Crystal; System; Theory; Remark; Result
hydroxylated α-Al₂O₃(0001) (15.3 bridging OH nm⁻²); reaction O-H* + In(NMe2)3 → O-In(NMe2)2* + HNMe2 (first ligand exchange), in-plane supercell area of 1.37 nm²; r2SCAN+rVV10; -; "top of the slab's occupied states referenced to vacuum before the step -5.57 eV; lowest unoccupied orbital energy of the unreacted slab on the vacuum scale -0.60 eV; surface-normal dipole of the simulation cell at the TS minus that of the surface before reaction (positive outwards) -0.16 e Å"
non-crystalline Si₃N₄ with surface concentrations [NH₂] = 4.3 nm⁻² and [NH] = 4.3 nm⁻²; "etch step (*N)SiF3 + HF(g) + H2O(g) → *NH + H2O(g) + SiF4(g) (HF breaking the last Si-N back bond, with H2O as the proton's relay; once the site has reacted with 2 HF), Si center with bond distances of 1.57, 1.58 and 1.59 Å to F and 1.68 Å to N before reaction, 1.68 Å bond cleaved, 1.16 nm² simulation cell"; r2SCAN+rVV10; "its edge-sharing tetrahedra may be unusually reactive; one patch of a glass that a learned potential made; one site of one small amorphous model; the reference surface relaxed to a lower form; the surface is metastable, as it has a lower form"; "highest occupied eigenvalue of the reacted slab, referenced to the vacuum level, with no gas-phase products present -4.79 eV; E_LUMO of the reacted slab (E_vac = 0, any gas product removed) -0.76 eV; dipole moment change Δμz per cell (z pointing out of the surface, after minus before the step, any volatile product removed) 0.20 e Å"
bare (111)-oriented Cu₂O substrate; etch step CH2F2(g) → CH2F (on 1 Cu) + F (on 1 Cu), with the surface's Cu-Cu and Cu-Cu formed (CH2F2 breaking its C-F bond), simulation cell of 1.24 nm²; r2SCAN+rVV10; the surface is metastable, as it has a lower form; "highest occupied orbital energy of the initial slab on the absolute vacuum scale -5.20 eV; slab conduction band minimum (CBM) including surface states, relative to vacuum, before reaction -4.31 eV; change in surface-normal dipole per cell with products adsorbed vs. the pre-reaction surface (outward positive) -0.02 e Å"
H-covered AlN(0001) surface; neutral Y atom on Al's site, H on three of every four top atoms, 1.00 nm² cell; r2SCAN+rVV10; "includes a rearrangement of the surface; its k-points omit Γ, so the gap may be too wide"; "highest occupied level of the slab (with Y in the top atomic layer (a covered site), relative to vacuum) -7.38 eV; lowest unoccupied level of the slab (with Y in the top atomic layer (a covered site), relative to vacuum) -3.16 eV; highest occupied level of the slab (with Y in the top atomic layer (a threefold site), relative to vacuum) -7.36 eV; lowest unoccupied level of the slab (with Y in the top atomic layer (a threefold site), relative to vacuum) -3.10 eV"
Cl-terminated Si(100)-(2×1) (one Cl per dimer atom); "etch step (*Si)2(*SiCl)CCl + Cl2(g) → (*Si)2CCl2 + *SiCl2 (Cl2 breaking the C-Si dimer bond; C in place of the reacting Si atom), simulation cell of 1.18 nm²"; r2SCAN+rVV10; its k-points omit Γ, so the gap may be too wide; "highest occupied orbital energy of the initial slab on the absolute vacuum scale -6.22 eV; slab conduction band minimum (CBM) including surface states, relative to vacuum, before reaction -4.77 eV; highest occupied eigenvalue of the reacted slab, referenced to the vacuum level, with no gas-phase products present -6.20 eV; E_LUMO of the reacted slab (E_vac = 0, any gas product removed) -4.69 eV"
Ge(111), with one H on each top Ge atom; etch step (*Ge)SiCl3 → *GeCl + SiCl2(g) (SiCl2 leaving), 1.25 nm² cell; r2SCAN+rVV10; its k-points omit Γ, so the gap may be too wide; "highest occupied orbital energy of the initial slab on the absolute vacuum scale -4.97 eV; slab conduction band minimum (CBM) including surface states, relative to vacuum, before reaction -3.48 eV; highest occupied eigenvalue of the reacted slab, referenced to the vacuum level, with no gas-phase products present -4.99 eV; E_LUMO of the reacted slab (E_vac = 0, any gas product removed) -3.50 eV"
α-cristobalite SiO₂(101) surface with 4.9 single silanol groups/nm²; "reaction O-AlCl2* + H2O2 → O-AlCl(OOH)* + HCl (co-reactant's ligand exchange; following O-H* + AlCl3 → O-AlCl2* + HCl; the grafted Al is bonded to one O and one OH of the surface), in-plane supercell area of 1.63 nm²"; r2SCAN+rVV10; -; "position of the slab's highest filled level on the vacuum scale following the reaction and release of any volatile product -7.39 eV; post-reaction slab LUMO (vs. vacuum, any volatile product removed) -2.02 eV; change in slab dipole per cell along the outward normal from before to after the step, once any volatile product has left 0.46 e Å"
monoclinic HfO₂(1̄11) bearing 2.3 terminal OH, 2.3 bridging OH and 2.3 H₂O per nm² (hydroxylated); reaction O-H* + TiCl4 → O-TiCl3* + HCl (first ligand exchange), in-plane supercell area of 1.31 nm²; r2SCAN+rVV10; other bonds change too; "position of the slab's highest filled level on the vacuum scale following the reaction and release of any volatile product -7.32 eV; post-reaction slab LUMO (vs. vacuum, any volatile product removed) -4.10 eV; change in slab dipole per cell along the outward normal from before to after the step, once any volatile product has left -0.56 e Å"
bare amorphous InGaZnO4; "etch step *GaF + HF(g) → *GaF-F + H (on 1 O), where F is shared with In (HF splitting its H-F bond; once the site has reacted with 1 HF), at a site with one Ga that starts bonded to O at 1.87, O at 1.89, O at 1.90, O at 1.94 and F at 2.20 Å, 1.16 nm² cell"; r2SCAN+rVV10; "one patch of a glass that a learned potential made; the reference surface relaxed to a lower form"; "highest occupied orbital energy of the initial slab on the absolute vacuum scale -6.44 eV; slab conduction band minimum (CBM) including surface states, relative to vacuum, before reaction -4.50 eV"
bare Si₀.₅Ge₀.₅(100) in the p(2×2) buckled-dimer reconstruction; etch step SF6(g) → 2 F (each on 1 Si) + SF4 (on 1 Ge), where the SF4 is held only through its F, with no bond from its S to the surface (SF6 breaking its S-F bond), simulation cell of 1.22 nm²; r2SCAN+rVV10; "its k-points omit Γ, so the gap may be too wide; one random arrangement of the alloy"; "highest occupied orbital energy of the initial slab on the absolute vacuum scale -5.29 eV; slab conduction band minimum (CBM) including surface states, relative to vacuum, before reaction -4.72 eV"
bare AlAs(110); "reaction Si2H6(g) → SiH3* + SiH3* (dissociative adsorption; SiH3 goes to the Al atom and SiH3 to the As atom) at two bonded surface atoms (bare Al and bare As), in-plane supercell area of 1.36 nm²"; r2SCAN+rVV10; its k-points omit Γ, so the gap may be too wide; "top of the slab's occupied states referenced to vacuum before the step -5.82 eV; lowest unoccupied orbital energy of the unreacted slab on the vacuum scale -3.97 eV"
hydroxylated monoclinic ZrO₂(1̄11) surface bearing 4.5 bridging OH per nm²; "reaction O-Ti(NMe2)3* + H2O → O-Ti(NMe2)2(OH)* + HNMe2 (co-reactant's ligand exchange; following O-H* + Ti(NMe2)4 → O-Ti(NMe2)3* + HNMe2; the grafted Ti is bonded to two O of the surface), in-plane supercell area of 1.33 nm²"; r2SCAN+rVV10; -; "position of the slab's highest filled level on the vacuum scale following the reaction and release of any volatile product -5.85 eV; post-reaction slab LUMO (vs. vacuum, any volatile product removed) -2.14 eV; change in slab dipole per cell along the outward normal from before to after the step, once any volatile product has left -0.14 e Å"
bare (110)-oriented GaAs substrate; "etch step (*As)2(*AsH)GaCl → the surface without it + GaCl(g) (GaCl leaving; once the site has reacted with 1 HCl), simulation cell of 1.35 nm²"; r2SCAN+rVV10; its k-points omit Γ, so the gap may be too wide; "highest occupied orbital energy of the initial slab on the absolute vacuum scale -5.77 eV; slab conduction band minimum (CBM) including surface states, relative to vacuum, before reaction -4.06 eV; highest occupied eigenvalue of the reacted slab, referenced to the vacuum level, with no gas-phase products present -5.48 eV; E_LUMO of the reacted slab (E_vac = 0, any gas product removed) -4.13 eV"
bare β-Ga2O3(010); "etch step *Ga + *OH + HBr(g) → *Ga-Br + H2O(g) (HBr turning OH into H2O; once the site has reacted with 1 HBr), 1.37 nm² cell"; r2SCAN+rVV10; the surface is metastable, as it has a lower form; "highest occupied eigenvalue of the reacted slab, referenced to the vacuum level, with no gas-phase products present -6.67 eV; E_LUMO of the reacted slab (E_vac = 0, any gas product removed) -4.83 eV; dipole moment change Δμz per cell (z pointing out of the surface, after minus before the step, any volatile product removed) -0.13 e Å"
fluorinated bixbyite Y₂O₃(111) (F: 9.3 nm⁻²); etch step *YF2 + HF(g) → *YF2-F + H (on 1 O) (HF splitting its H-F bond), one Y whose initial neighbour distances are O 2.20, O 2.22, O 2.28, O 2.33, F 2.29, F 2.38 Å, in a 1.94 nm² cell; r2SCAN+rVV10; "one edge is a state of the slab's back; the surface has many forms, and lower ones may exist"; "highest occupied orbital energy of the initial slab on the absolute vacuum scale -5.62 eV; slab conduction band minimum (CBM) including surface states, relative to vacuum, before reaction -2.05 eV"
AlN(112̄0) slab, otherwise clean; "reaction NH3(g) + C2H5* → NH2* + C2H6(g) (exchange with a surface group; the molecule's H atom bonds to the surface group's C atom, and the rest of the molecule stays on the surface) at a surface Al atom, with H bound to one N next to the site, in a cell of 1.07 nm²"; r2SCAN+rVV10; its k-points omit Γ, so the gap may be too wide; "top of the slab's occupied states referenced to vacuum before the step -5.60 eV; lowest unoccupied orbital energy of the unreacted slab on the vacuum scale -2.32 eV; position of the slab's highest filled level on the vacuum scale following the reaction and release of any volatile product -5.50 eV"
bare (110)-oriented In₀.₅Ga₀.₅As substrate; "etch step *Ga + *AsH2 + HF(g) → *Ga-F + AsH3(g) (HF turning AsH2 into AsH3, with its F going to Ga; once the site has reacted with 2 HF), simulation cell of 1.46 nm²"; r2SCAN+rVV10; "its k-points omit Γ, so the gap may be too wide; the alloy is an ordered stand-in"; "highest occupied orbital energy of the initial slab on the absolute vacuum scale -5.40 eV; slab conduction band minimum (CBM) including surface states, relative to vacuum, before reaction -3.71 eV; highest occupied eigenvalue of the reacted slab, referenced to the vacuum level, with no gas-phase products present -5.76 eV; E_LUMO of the reacted slab (E_vac = 0, any gas product removed) -4.12 eV"
4H-SiC(112̄0) passivated with hydrogen except at the sites involved; "reaction CH3Cl(g) → CH3* + Cl* (dissociative adsorption; CH3 goes to the C atom and Cl to the Si atom) at two bonded surface atoms (bare Si and bare C), in-plane supercell area of 1.07 nm²"; r2SCAN+rVV10; its k-points omit Γ, so the gap may be too wide; "top of the slab's occupied states referenced to vacuum before the step -5.05 eV; lowest unoccupied orbital energy of the unreacted slab on the vacuum scale -3.04 eV"
pristine rutile GeO₂(110); "etch step *GeBr3 + HBr(g) → *GeBr3-Br + H (on 1 O) (HBr splitting its H-Br bond; once the site has reacted with 3 HBr), simulation cell of 1.07 nm²"; r2SCAN+rVV10; sensitive to the slab's thickness; "highest occupied orbital energy of the initial slab on the absolute vacuum scale -7.59 eV; slab conduction band minimum (CBM) including surface states, relative to vacuum, before reaction -5.43 eV"